Task: estimate the r2SCAN result for Mg5O6Zn (C2/m, no. 12) (at 600 K).
Answer: force from third-order IFCs as % of that from second-order IFCs at classical thermal displacements 18 and percent of heat-carrying phonon scattering due to four-phonon processes 16

Q: What does r2SCAN give for Ga4O7Sn (Pmn21, no. 31) (at 300 K)?
A: The force from third-order IFCs as % of that from second-order IFCs at classical thermal displacements is 17, the percent of heat-carrying phonon scattering due to four-phonon processes is 19 and the off-diagonal contribution to lattice thermal conductivity in percent is 8.